Computed values

ωB97X-D3(BJ) run on gaseous ScCl2(OiPr), name: dichloro(isopropoxo)scandium finished: Sc partial atomic charge (Hirshfeld) = 0.72 e, Hirshfeld charge q(Cl) per atom = -0.28 e, net charge on the O-i-Pr group from Hirshfeld population analysis = -0.16 e